DFT results

[r2SCAN+rVV10] La2ZnSe4 (Fd-3m): C11 = 79.7 GPa, C12 = 43.2 GPa, C44 = 20.9 GPa
[DFT-r2SCAN] Na3In(PO4)2 (P2_1/c): principal EFG component V_zz at the In site = 4.77 ×10²¹ V/m², asymmetry parameter η of the In EFG tensor = 0.68, magnitude of the In quadrupole coupling constant = 89.0 MHz, highest NQR transition frequency for In = 14.3 MHz
[r2SCAN+rVV10] Cs3TiTe3 (C2/m): electron density-of-states effective mass = 1.1 m_e, effective density of states in the conduction band at 300 K = 3e+19 cm^-3, spacing of the two lowest conduction bands in the spin channel of the CBM = 0.08 eV, effective mass of holes = 30 m_e, hole DOS effective mass = 13 m_e, N_V (300 K) = 1.1e+21 cm^-3
[DFT-r2SCAN] La5Sc (Cmmm): formation energy = 0.04 eV atom⁻¹
[DFT-r2SCAN] Y6Ru5Zn (Immm): L* value = 75, CIELAB a* = 4, b* (CIELAB color) = 10, CIELAB chroma C* = 11
[DFT-r2SCAN] Cu5O(PO4)3 (P2_1/m): total magnetic moment per atom = 0.00 Bohr magnetons per atom
[r2SCAN+rVV10] KBeSnCl5 (C2/c): magnitude of the Be quadrupole coupling constant = 0.041 MHz, highest NQR transition frequency for Be = 0.022 MHz, principal EFG component V_zz at the Sn site = -10.6 ×10²¹ V/m², asymmetry parameter η of the Sn EFG tensor = 0.34
[DFT-r2SCAN] Sc2RhGe3 (Cm): 4p-projected electron count per Ge site in the occupied bands = 2.9, normalized first moment of the occupied Ge 4p projected density of states about E_F = -3.66 eV
[GW (G₀W₀@r2SCAN)] rock-salt AgBr (Fm-3m): computed direct band gap = 4.10 eV, VBM quasiparticle weight Z = 0.78, renormalisation factor Z at the conduction-band minimum = 0.82, computed spin-orbit-corrected direct band-gap energy = 3.95 eV; vs measured: AgBr (phase not stated): smallest direct gap = 4.44 eV (4.2 K, exciton peak plus binding energy, optical absorption)
[r2SCAN+rVV10] Cs3CaCe3S8 (R-3m): formation energy = -2.02 eV atom⁻¹
[DFT-r2SCAN] MoRh4 (I4/m): orbital-resolved DOS at E_F for Mo 4d (eV⁻¹ per Mo atom) = 1.12, orbital-resolved DOS at E_F for Rh 4d (eV⁻¹ per Rh atom) = 1.02
[DFT-HSE06] KAgSe (P4/nmm): computed direct band gap = 1.43 eV, computed E_g^SOC = 1.36 eV